DFT results

formula	space group	case	method	mean outward shift of the defect site's first shell of neighbours [Å]	largest shift of a host atom [Å]
Zr₂MoGe₆	C222	neutral Mo-on-Zr antisite defect, 36 atoms per supercell	r²SCAN	-0.053	0.073